Calculated properties

LAK on r2SCAN geometries run on low-density a-InGaZnO4 model with ρ = 5.53 g·cm⁻³, In atom (bonded to 5 O; 3.22 Å from the defect) at an O vacancy holding one H (charge -1; as H on metal; the missing O was bonded to 1 Ga and 3 Zn; nearest metals Zn at 2.0 Å, Ga at 2.2 Å, Zn at 2.5 Å, Zn at 2.5 Å and Zn at 2.7 Å) (remark: such values missed their lab check, which had only other elements; a learned potential made the glass; it may ionize in a larger cell; metals trap two of the electrons, and in HSE06 such forms are almost never as stable as charge +1) finished: quadrupole coupling C_Q of ¹¹⁵In = -214 MHz
r²SCAN run on amorphous oxide of Ga and Zn in the atomic ratio 1:2, Zn atom (with a share of the trapped electrons; neighbours O at 1.94 and 2.09 Å; nearest metal Zn at 2.36 Å; 2.7 Å from the defect) at interstitial H (charge -1; as a hydroxyl; nearest metals Zn at 2.4 Å, Ga at 2.4 Å, Zn at 2.4 Å, Zn at 2.7 Å and Zn at 2.7 Å) (remark: such values missed their lab check; a learned potential made the glass; metals trap two of the electrons, and in HSE06 such forms are almost never as stable as charge +1; the sign means little, as η is near 1) finished: quadrupole coupling C_Q of ⁶⁷Zn = 40.8 MHz, field-gradient asymmetry η = 0.87
ωB97M-V//ωB97X-D3(BJ) run on gaseous CH2=CHCN, name: acrylonitrile (remark: not checked against measurements; more diffuse functions might bind the anion more; the ion is at best metastable) finished: anion vertical detachment energy = 0.13 eV
PBEsol on HSE06 geometries run on monoclinic HfO2 (space group P21/c), vacancy of Hf next to a vacancy of O, charge -3, spin 1/2, on the O site with 3 Hf at a mean 2.08 Å, about C1 symmetry, nucleus: O with 4 Hf at 2.10 to 2.27 Å, 2.1 Å from the atom with the most spin finished: isotropic ¹⁷O hyperfine coupling a = -6.56 MHz, axial ¹⁷O hyperfine coupling b (A∥ = a + 2b) = -1.76 MHz, net spin on the atom (in its Voronoi cell) = 0.014 electrons
RPBE at r2SCAN's lattice run on beta-Si3N4 (space group P63/m), C on N's site next to a vacancy of N, charge 0, Cs symmetry finished: bond length C-Si (the shortest at the defect) = 1.694 Å
ωB97M-V//ωB97X-D3(BJ) run on dissociative ionization of gaseous ZrCl3(NC4H8) by electron impact to give ZrCl3, rearranged NC4H8⁺ and 2 outgoing electrons, ligand: pyrrolidino (remark: not checked against measurements) finished: thermochemical threshold energy at 0 K = 8.98 eV
transition-state theory with Eckart tunneling on ωB97M-V//ωB97X-D3(BJ) run on vapor-phase conversion of ScCl3 and CH3 into ScCl2 and CH3Cl by an abstraction mechanism (remark: not checked against measurements; in ωB97M-V at 300 °C it's limited by the products' separation, so only an upper bound) finished: log10 of the rate constant in cm³ molecule⁻¹ s⁻¹ (100 °C, high-pressure limit) = -28.0, log10 of the rate constant in cm³ molecule⁻¹ s⁻¹ (200 °C, high-pressure limit) = -24.2, log10 of the rate constant in cm³ molecule⁻¹ s⁻¹ (300 °C, high-pressure limit) = -21.8, log10 of the rate constant in cm³ molecule⁻¹ s⁻¹ (400 °C, high-pressure limit) = -20.2
harmonic transition-state theory on RPBE//rev-vdW-DF2 run on reaction WCl5* + SiI3* → WCl4* + SiClI3* on the Si-terminated tetragonal WSi2(112) surface (remark: a much lower path may exist; a reactant or product has no intact minimum; further bonds break past the saddle) finished: log10 of the forward rate constant in s⁻¹ (200 °C, per site at unit coverages) = -2.7, log10 of the forward rate constant in s⁻¹ (300 °C, per site at unit coverages) = 0.0, log10 of the forward rate constant in s⁻¹ (400 °C, per site at unit coverages) = 1.9
harmonic transition-state theory on RPBE//rev-vdW-DF2 run on breakdown of CCCCO already adsorbed on ruthenium (10-11) into CCC* and CO* finished: log10 of the forward rate constant in s⁻¹ (200 °C) = 9.4, log10 of the forward rate constant in s⁻¹ (300 °C) = 10.1, log10 of the forward rate constant in s⁻¹ (400 °C) = 10.6, log10 of the backward rate constant in s⁻¹ (300 °C, per site at unit coverages) = 3.2
PBE0-D3(BJ)/SMD//B3LYP-D4 run on GeH(GeH3)2-H oxidation at the Ge-H bond (Ge cluster model, oxidant: HO2⁻, solvent: water), 1 further explicit water, etchant at 1 mol/L, one-step oxidation (remark: this method missed its lab check; with so few waters the separated reactants lie too high, so the etchant seems too reactive; ωB97M-V's barriers for Ge and SiGe are far above those from measured etch rates) finished: Gibbs energy barrier at 25 °C (largest rise from the reactants or any minimum reached first) = 107.2 kJ/mol, log10 of the Eyring rate per bond in s⁻¹ (25 °C, 1 mol/L of etchant) = -6.0
ωB97M(2)//PBE0-D3(BJ) run on the gas-phase reaction GeCl2(NHMe2) → GeCl2 + HNMe2 (remark: not checked against measurements) finished: bond dissociation enthalpy at 298 K = 114.7 kJ/mol
HSE06 on r2SCAN geometries run on a-In–Ga–Zn–O with cation ratio In:Ga:Zn = 5:1:3, In atom (bonded to 5 O; 2.68 Å from the defect) at interstitial H (charge +1; as a hydroxyl; nearest metals Zn at 2.2 Å, Ga at 2.5 Å, In at 2.7 Å, In at 2.7 Å and In at 2.7 Å) (remark: such values missed their lab check, which had only other elements; a learned potential made the glass; the structure isn't a minimum in HSE06) finished: quadrupole coupling C_Q of ¹¹⁵In = 112 MHz
rev-vdW-DF2 run on Al(acac)(CH3)2* on Al/Rh-terminated RhAl(110), acac: acetylacetonate finished: shortest bond from adsorbate C to surface Rh = 2.18 Å, shortest bond from adsorbate O to surface Al = 1.88 Å, shortest bond from adsorbate C to surface Al = 2.54 Å, Al-C bond length within the adsorbate = 1.96 Å, longest C-C bond length within the adsorbate = 1.52 Å, longest Al-O bond length within the adsorbate = 1.87 Å
ωB97M-V//ωB97X-D3(BJ) run on gas-phase dissociative electron attachment e⁻ + SnCl4(NHMe2) → SnCl3(NHMe2) + Cl⁻ (remark: not checked against measurements) finished: thermochemical threshold energy at 0 K = -0.20 eV
r2SCAN-D4//PBE0-D3(BJ) run on gas-phase reaction RhCp(CO)(CNMe) → RhCp(CNMe) + CO, CNMe: methyl isocyanide (remark: not checked against measurements; a ground state's spin is unsure) finished: bond dissociation enthalpy at 298 K = 258.6 kJ/mol
DD-RSH-CAM run on HfZrO4 (space group P21), interstitial N, an ordered alloy (remark: a lower state may be missing; this method missed its lab check) finished: transition level above valence band (+3/+1) = 2.27 eV, transition level below conduction band (+3/+1) = 4.47 eV, transition level above valence band (+1/0) = 2.85 eV, transition level below conduction band (+1/0) = 3.89 eV, transition level above valence band (0/-1) = 3.66 eV, transition level below conduction band (0/-1) = 3.08 eV
PBE0-D3(BJ)/SMD//B3LYP-D4 run on aqueous-phase scission of the silicon–nitrogen bond in Si(CH3)3-NHSiH3 (a molecular model for SiCN) by the HF2⁻ ion, with 3 extra explicit water molecules and 1 M etchant, via an associative route (remark: this method missed its lab check; in ωB97M-V/SMD it lies below a neighboring minimum, so is no barrier from that side) finished: Gibbs energy of the second transition state relative to the separated reactants (Si-N breaks, 25 °C) = 56.4 kJ/mol
rev-vdW-DF2 run on CH3C on Pt(111) finished: shortest bond from adsorbate C to surface Pt = 2.00 Å, C-C bond length within the adsorbate = 1.49 Å, C-H bond length within the adsorbate = 1.10 Å
RPBE on rescaled r2SCAN geometries run on iridium (space group No. 225), C hopping between interstitial positions (remark: the same calculation in r2SCAN missed its lab check on diffusivities) finished: migration barrier for diffusion in three dimensions (without zero-point energy) = 1.50 eV, migration barrier for diffusion in three dimensions (with zero-point energy from r2SCAN) = 1.49 eV
HSE06 on r2SCAN geometries run on amorphous In2O3, In atom (bonded to 5 O; 3.90 Å from the defect) at an O vacancy holding two H (charge +2; as one H on metal and a hydroxyl; the missing O was bonded to 4 In; nearest metals In at 2.0 Å, In at 2.3 Å, In at 2.4 Å, In at 3.0 Å and In at 3.7 Å) (remark: such values missed their lab check, which had only other elements; a learned potential made the glass; the sign means little, as η is near 1) finished: quadrupole coupling C_Q of ¹¹⁵In = -138 MHz
GGA-PBEsol run on charge-compensated Ga/Sc co-doped polar orthorhombic Hf0.5Zr0.5O2 (Pca2_1) with Ga on 3.12% and Sc on 3.12% of cation sites and vacancies on 1.56% of O sites, no applied stress, one quasirandom Hf15Zr15GaScO63 supercell, single-domain homogeneous reversal by way of the T phase (P4_2/nmc) (remark: the same calculation in r2SCAN+rVV10 missed its lab check; real films switch at far lower fields) finished: intrinsic coercive field from the path's steepest slope (forward) = 10.5 MV/cm, intrinsic coercive field from the path's steepest slope (backward) = 6.8 MV/cm
ωB97M-V/SMD//B3LYP-D4 run on aqueous cleavage of the Hf-O bond of Hf(OH)3-OZr(OH)3 (a cluster model of doped or mixed HfO2) by water, pure-water hydrolysis, 3 explicit water molecules added (remark: this method missed its lab check; includes the metal's uptake of water; the metal may hold too few waters; forms with a further bridge, which can be much lower, were left out) finished: electronic energy of the reactant complex relative to the separated reactants = -142.9 kJ/mol, electronic energy of the transition state relative to the separated reactants (Hf-O breaks) = -87.7 kJ/mol, electronic energy of the product complex relative to the separated reactants = -88.9 kJ/mol
r2SCAN-D4//ωB97X-D3(BJ) run on gaseous CH3Br, name: bromomethane finished: adiabatic ionization energy = 10.27 eV
transition-state theory on r2SCAN+rVV10 run on amorphous hydrogenated silicon carbonitride (a-SiCN:H) containing 39 at.% hydrogen (Si36N22C28H54 model), reaction Si-C + H2O → Si-OH + H-C of one molecule with one Si-C bond, single site selected for a low product, r(Si–C) = 1.89 Å, 1 H + 1 N + 2 C on the attacked Si, 1 H + 3 Si on the leaving C, angles to the bond 90°/110°/146° (remark: not checked against measurements; the glass is a bond-switching model; no tunnelling or back reaction) finished: log10 of the prefactor in s⁻¹ (including the zero-point term, 25 °C) = 12.5, log10 of the rate constant in s⁻¹ (once the molecule is beside the bond, 400 °C) = -2.0, log10 of the rate per bond in s⁻¹ (in equilibrium with the gas at 1 bar, 400 °C) = -4.4, log10 of the prefactor in s⁻¹ (including the zero-point term, 400 °C) = 11.2, log10 of the rate constant in s⁻¹ (once the molecule is beside the bond, 900 °C) = 3.2, log10 of the rate per bond in s⁻¹ (in equilibrium with the gas at 1 bar, 900 °C) = 0.0
LAK on r2SCAN geometries run on amorphous oxide of In and Zn in the atomic ratio 5:1, O atom (bonded to 3 In; 3.58 Å from the defect) at an O vacancy (charge +2; the missing O was bonded to 4 In; nearest metals In at 2.1 Å, In at 2.2 Å, In at 2.4 Å, In at 2.8 Å and In at 3.6 Å) (remark: such values missed their lab check; a learned potential made the glass) finished: quadrupole coupling C_Q of ¹⁷O = 3.13 MHz
HSE06 on r2SCAN+rVV10 geometries run on wurtzite GaN doped with 16.7% Er on the cation sites, σ = 0, Ga40Er8N48 SQS (one configuration), homogeneous P reversal, wurtzite → h-BN-like → inverted wurtzite (remark: not checked against measurements) finished: switching barrier = 363.4 meV per formula unit
r2SCAN+rVV10 run on (2×1) phase of H-covered Si(001), gain peak (mostly the Si-H stretch of SiH bonded to Ge and two Si) in the infrared difference spectrum (after less before, reacting groups only, field normal to the surface, 20 cm-1 line width) of the step H* + H* → H2(g) (with one atom from each of two neighbouring top atoms that aren't dimerised (SiH-H and GeH-H); each site atom also has an outer H), cell area 2.4 nm² (remark: not checked against measurements; this method's intensities are noisy on Si and Ge, and weak ones by twofold or more; the product may have lower forms) finished: infrared intensity gained (per cell, as that of one line of the same height) = 14 km/mol
RPBE//rev-vdW-DF2 run on CHNH2 adsorbed on Si-terminated NiSi2(111) (remark: the same calculation in rev-vdW-DF2 missed its lab check) finished: formation energy (against CH4(g), NH3(g) and H2(g)) = 2.09 eV
HSE run on monoclinic gallia, Ar interstitial, most stable configuration on the diffusion path (remark: not checked against measurements) finished: lowest principal value of the elastic dipole (positive if it expands the crystal) (charge 0) = 13.3 eV, middle principal value of the elastic dipole (positive if it expands the crystal) (charge 0) = 20.5 eV, highest principal value of the elastic dipole (positive if it expands the crystal) (charge 0) = 25.3 eV
PBE0-D3(BJ)//ωB97X-D3(BJ) run on gas-phase dissociative electron attachment e⁻ + PdH(acac) → Pd(acac) + H⁻, acac: acetylacetonato (remark: not checked against measurements) finished: thermochemical threshold energy at 0 K = 1.57 eV
r2SCAN+rVV10 run on AbC AbC stacking configuration of the parallel PtSe2-on-HfSe2 bilayer, stacking listed bottom to top, anions in uppercase, layers strained to a common in-plane lattice constant (remark: not checked against measurements) finished: valence band maximum relative to the vacuum above (at 0.24 of the way from Γ to K) = -5.860 eV, share of the valence band maximum on layer 1 from the bottom = 24 %, share of the valence band maximum on layer 2 from the bottom = 76 %, conduction band minimum relative to the vacuum above (at M) = -5.080 eV, share of the conduction band minimum on layer 1 from the bottom = 99 %, share of the conduction band minimum on layer 2 from the bottom = 1 %
harmonic transition-state theory on rev-vdW-DF2 run on reaction NbHCp2* → NbH(Cp)* + (Cp)* on Si-terminated NbSi2(10-12) (remark: this method missed its lab check on barriers; the barrier may be far too high, as the path may not begin at the reactant's lowest pose; the saddle is mainly another motion than the bond's breaking) finished: log10 of the forward rate constant in s⁻¹ (200 °C) = 0.8, log10 of the forward rate constant in s⁻¹ (300 °C) = 3.0, log10 of the forward rate constant in s⁻¹ (400 °C) = 4.5, log10 of the backward rate constant in s⁻¹ (300 °C, per site at unit coverages) = -7.1